Calculated properties

We ran DFT-r2SCAN on BaYCuSe3 (space group Cmcm) and found that its electronic part of the relative permittivity (εel) is 6.76. When Sc3Ga5O12 (space group Ia-3d) is calculated with DFT-HSE06, the electronic part of the relative permittivity (εel) is 3.90, the frequency of the lowest-lying optic mode at the zone centre is 83 cm⁻¹ and the highest zone-centre vibrational frequency including the LO shift is 804 cm⁻¹. We ran DFT-HSE06 on MgNb2O6 (space group Pbcn) and found that its electronic part of the relative permittivity (εel) is 4.26, its frequency of the lowest-lying optic mode at the zone centre is 74 cm⁻¹ and its highest zone-centre vibrational frequency including the LO shift is 930 cm⁻¹. We ran DFT-r2SCAN on Sb2Si3O9 (space group P63/m) and found that its electronic part of the relative permittivity (εel) is 3.21. When TeSO4 (space group Cc) is calculated with DFT-r2SCAN, the electronic part of the relative permittivity (εel) is 3.96, the frequency of the lowest-lying optic mode at the zone centre is 78 cm⁻¹ and the highest zone-centre vibrational frequency including the LO shift is 1086 cm⁻¹. We ran HSE06, on the structure from r²SCAN on GdBiO3 (space group R-3) and found that its electronic part of the relative permittivity (εel) is 4.71. We ran DFT-r2SCAN on scheelite-type barium molybdate (space group I41/a) and found that its electronic part of the relative permittivity (εel) is 3.38, its frequency of the lowest-lying optic mode at the zone centre is 77 cm⁻¹, its highest zone-centre vibrational frequency including the LO shift is 910 cm⁻¹ and its average frequency ω_avg of the polar lattice vibrations is 125 cm⁻¹. When La2ZnTiO6 (lanthanum zinc titanate) (space group P21/c) is calculated with DFT-r2SCAN, the electronic part of the relative permittivity (εel) is 5.13, the frequency of the lowest-lying optic mode at the zone centre is 83 cm⁻¹ and the highest zone-centre vibrational frequency including the LO shift is 700 cm⁻¹. When sodalite-type Sr4Al6O12Se is calculated with DFT-r2SCAN, the electronic part of the relative permittivity (εel) is 2.76, the frequency of the lowest-lying optic mode at the zone centre is 50 cm⁻¹ and the highest zone-centre vibrational frequency including the LO shift is 937 cm⁻¹. We ran r²SCANh on Ca7PbPd8Te8O48 (space group P-3) and found that its electronic part of the relative permittivity (εel) is 4.52. We ran DFT-HSE06 on MgMo2O7 (space group P21/c) and found that its electronic part of the relative permittivity (εel) is 2.81, its frequency of the lowest-lying optic mode at the zone centre is 37 cm⁻¹ and its highest zone-centre vibrational frequency including the LO shift is 1064 cm⁻¹. We ran DFT-HSE06 on β-Ga2O3 (space group C2/m) and found that its electronic part of the relative permittivity (εel) is 3.58, its frequency of the lowest-lying optic mode at the zone centre is 112 cm⁻¹ and its highest zone-centre vibrational frequency including the LO shift is 800 cm⁻¹. In the lab, it shows an electronic permittivity of 3.72 (square of refractive index).